Computed values

SrRh4Ga6 (P-6m2); HSE06; D(E) averaged from about 0.4 eV below to about 0.4 eV above EF: 0.341 states/eV per atom
FeCoSn₄ (No. 97), neutral Sn on the Fe site (Sn_Fe), 24 atoms per supercell; BEEF-vdW; D(E) averaged from about 0.4 eV below to about 0.4 eV above EF: 0.731 states/eV per atom; DOS spin polarization near EF: -22.61 %; max. atomic spin moment ms: 2.008 μ_B
In4BSb5 (Cm), neutral Sb vacancy (next to 1 B), 30-atom cell; HSE06; D(E) averaged from about 0.4 eV below to about 0.4 eV above EF: 0.138 states/eV per atom
CaPt₄Al₆ (No. 187), neutral Pt on the Ca site (Pt_Ca), 66 atoms per supercell; r²SCAN; D(E) averaged from about 0.4 eV below to about 0.4 eV above EF: 0.361 states/eV per atom
Ba₂Ag₆As₅ (No. 139); optB88-vdW; D(E) averaged from about 0.4 eV below to about 0.4 eV above EF: 0.243 states/eV per atom
Mg7Sc7P2Se12 (P1), far pair; PBEsol; D(E) averaged from about 0.4 eV below to about 0.4 eV above EF: 0.484 states/eV per atom
CuFeCoSnGe (No. 51); AM05; D(E) averaged from about 0.4 eV below to about 0.4 eV above EF: 0.743 states/eV per atom; DOS spin polarization near EF: -18.65 %; max. atomic spin moment ms: 1.371 μ_B
LaAu₄Ga₃ (No. 123), Pb on the Ga site (Pb_Ga) (5-fold site), 1 of 12 replaced; HSE06; D(E) averaged from about 0.4 eV below to about 0.4 eV above EF: 0.365 states/eV per atom
GeSi₇C₂ (No. 160); GFN1-xTB (tight binding); D(E) averaged from about 0.4 eV below to about 0.4 eV above EF: 0.089 states/eV per atom
Pd4Cu3Sn2 (C2/m); mBEEF; D(E) averaged from about 0.4 eV below to about 0.4 eV above EF: 0.304 states/eV per atom
RuRh₄Pt₇ (No. 164), Pd on the Rh site (Pd_Rh) (site 1 of 2), 25% Pd doping; r2SCAN+SOC; D(E) averaged from about 0.4 eV below to about 0.4 eV above EF: 1.383 states/eV per atom
CoPd₂Cu₃Sn₂ (No. 47); HSE06; D(E) averaged from about 0.4 eV below to about 0.4 eV above EF: 0.348 states/eV per atom
NiAl₂O₄ (No. 141), Se on the Ni site (Se_Ni), 1 of 4 replaced; vdW-DF-cx; D(E) averaged from about 0.4 eV below to about 0.4 eV above EF: 0.306 states/eV per atom; DOS spin polarization near EF: -71.54 %; net spin magnetisation per cell: 5.717 μ_B; max. atomic spin moment ms: 1.586 μ_B
Zr₆N₂O (No. 58); PBEsol; D(E) averaged from about 0.4 eV below to about 0.4 eV above EF: 0.709 states/eV per atom; shear modulus (VRH average): 90.04 GPa; E_VRH: 228.8 GPa; Voigt-Reuss-Hill Poisson ratio ν_VRH: 0.271; polycrystalline longitudinal elastic wave velocity vl: 6.408 km s⁻¹; isotropic aggregate VS: 3.595 km s⁻¹
CaPd₄P₂ (No. 136), La on the Ca site (La_Ca), 1 of 4 replaced; N12; D(E) averaged from about 0.4 eV below to about 0.4 eV above EF: 0.535 states/eV per atom
La₈PtAs₃Te₄ (No. 166), Se on the Te site (Se_Te) (site 1 of 2), 1 of 8 replaced; HSE03; D(E) averaged from about 0.4 eV below to about 0.4 eV above EF: 0.517 states/eV per atom
Ba₂SrGe₆ (No. 71), La on the Sr site (La_Sr), 1 of 4 replaced; WC; D(E) averaged from about 0.4 eV below to about 0.4 eV above EF: 0.283 states/eV per atom
Hf7TiIr4 (Imma), middle pair; PBEsol; D(E) averaged from about 0.4 eV below to about 0.4 eV above EF: 0.969 states/eV per atom
Zr8CuNiGa2 (P422); WC; D(E) averaged from about 0.4 eV below to about 0.4 eV above EF: 1.272 states/eV per atom
Mn₃Si (No. 225), Ni on the Si site (Ni_Si), 1 of 8 replaced; r2SCAN+rVV10 (remark: doubtful: the cells may be in different spin or electronic states, so their differences needn't come from the stated change); D(E) averaged from about 0.4 eV below to about 0.4 eV above EF: 0.624 states/eV per atom; DOS spin polarization near EF: 37.73 %; net spin magnetisation per cell: 56.06 μ_B; max. atomic spin moment ms: 3.230 μ_B
CaIrO₃ (No. 63); vdW-DF-C09; D(E) averaged from about 0.4 eV below to about 0.4 eV above EF: 0.529 states/eV per atom
CsScUSe₅ (No. 63), neutral Se monovacancy (V_Se) (5-fold site), 32 atoms per supercell; PBEsol+SOC; D(E) averaged from about 0.4 eV below to about 0.4 eV above EF: 0.755 states/eV per atom; net spin magnetisation per cell: 6.677 μ_B; max. atomic spin moment ms: 1.668 μ_B; largest single-atom μ_orb (magnitude): 2.857 μ_B
Ca₃Pt₃Cu (No. 63); PBEsol; D(E) averaged from about 0.4 eV below to about 0.4 eV above EF: 0.413 states/eV per atom
MnFe₂Si (No. 225), Mg on the Si site (Mg_Si), 1 of 8 replaced; PBEsol; D(E) averaged from about 0.4 eV below to about 0.4 eV above EF: 0.795 states/eV per atom; DOS spin polarization near EF: 80.96 %; net spin magnetisation per cell: 22 μ_B; max. atomic spin moment ms: 2.454 μ_B